First-principles data

formula & space group & case & functional & result \\
\hline
lanthanum hydroxide oxide & P21/m, No. 11 & - & r2SCAN & bulk modulus B 91 GPa \\
F4SnV & C2/c, No. 15 & - & r2SCAN+U+rVV10 & E_f -2.69 eV per atom \\
GaO3Ti & P21/m, No. 11 & - & r2SCAN+U & atomic volume 15.2 Å^3/atom \\
CuFeO5Rh2 & P-6m2, No. 187 & - & r2SCAN+U & energy gain ΔE of the lowest spin order identified, collinear or noncollinear, vs. the candidate's own order 19.2 meV per magnetic atom; non-collinear energy gain ΔE at fixed cell and atomic positions 23.8 meV per magnetic atom; angle between the nearest non-collinear spins 120 deg; noncollinear (NCL) energy gain ΔE vs. the lowest collinear (CL) state 19.2 meV per magnetic atom; noncoplanar energy gain ΔE vs. the lowest collinear or coplanar spin arrangement 0.0 meV per magnetic atom; magnetisation μ₀M with spins free to rotate 0.00 T \\
CrNb5O6 & P4/mmm, No. 123 & j: 0.45, double counting: following, bands: pbesol, kelvin: 600 & PBEsol+DMFT at 600 K with J = 0.45 eV & minimum of the magnetic-ion character at the VBM and at the CBM (DMFT, 0 if gapless or if the gap is set by a wide band) 0.00 % \\
BiFe & P-1, No. 2 & - & r2SCAN+rVV10 & atomic volume 23.8 Å^3/atom \\
HLi2N3Tc2 & P63/mmc, No. 194 & - & HSE06 & volumetric mass density 5.88 g/cm3; signed distance to the hull of all other phases (positive above) 240 meV/atom \\
Cr2Cu5O8Ti & C2/m, No. 12 & - & r2SCAN+U & bulk modulus B 157 GPa \\
Al2B & I4/m, No. 87 & - & r2SCAN & net spin moment 0.00 μB per atom \\
CaSn2Se4F2 & C2/m & - & r2SCAN & atomic volume 27.0 Å^3/atom \\
CrO5SiV & C2/c, No. 15 & - & HSE06 & HSE06 mean altermagnetic band splitting 0.072 eV \\
Al2MnSe5V & P3m1, No. 156 & - & r2SCAN & E_f -0.98 eV per atom \\
Co2Sc2Se5 & C2/m, No. 12 & - & r2SCAN+rVV10 & theoretical smallest direct band-gap energy Eg,dir 0.72 eV \\
ordered PdSe0.5S0.5 & P21/c, No. 14 & - & r2SCAN+rVV10 & net spin moment 0.00 μB per atom \\
BaGeTe4Tl2 & I-42m, No. 121 & - & r2SCAN & atomic volume 35.6 Å^3/atom \\
AuCuMgO2 & P4/mmm, No. 123 & - & r2SCAN & atomic volume 12.3 Å^3/atom \\
F6PdSn(10-11) surface & R-3, No. 148 & - & r2SCAN & surface energy σ 0.65 J/m² \\
CaTaWC & C2/m & - & r2SCAN & maximum atomic magnetic moment μ_max 0.06 Bohr magnetons; μ0M 0.00 T; absolute spin polarisation at the Fermi level 11 % \\
silver titanyl phosphate & C2/c, No. 15 & no spin & r2SCAN+rVV10 & E_f -2.40 eV per atom \\
Cd2H2NiO4 & R-3m, No. 166 & - & HSE06 & E_f -1.08 eV per atom \\
AlNSn & Pmn21, No. 31 & - & r2SCAN+rVV10 & E_f -0.86 eV per atom \\
magnesium fluosilicate & R-3, No. 148 & - & HSE06 & theoretical smallest direct band-gap energy Eg,dir 10.61 eV \\
Al2Fe2Si3 & P-1, No. 2 & - & r2SCAN & atomic volume 14.5 Å^3/atom \\
MnHf3Mo8O32 & R-3m & - & r2SCAN+U & atomic volume 24.9 Å^3/atom \\
Sc2SnTe5 & C2/m, No. 12 & - & r2SCAN+rVV10 & E_f -0.90 eV per atom \\
Nb2N3 & Pnma & - & r2SCAN & theoretical band gap Eg 0.00 eV \\
NbNi2O6Sc & P-1, No. 2 & - & r2SCAN+U & maximum atomic magnetic moment μ_max 1.66 Bohr magnetons \\
TaMoMn4Al2 & P4/mmm & - & PBEsol & bulk modulus B 229 GPa \\
MnN2Nd & I-42d, No. 122 & - & r2SCAN & E_f -0.91 eV per atom \\
O5TiZn4 & Pmn21, No. 31 & - & r2SCAN+U & E_f -1.93 eV per atom \\
MoNb12Sn3 & Pmmm, No. 47 & - & r2SCAN & shear elastic modulus 68 GPa; Young's modulus (Y) 181 GPa \\
AgNO4Rb2 & P21, No. 4 & - & HSE06 & theoretical band gap Eg 2.20 eV \\